First-principles data

r2SCAN predicts that intermetallic Mn2Fe3Pt2Ni (Pmm2) (remark: not the ground state) has a mean atomic volume of 14 A^3/atom.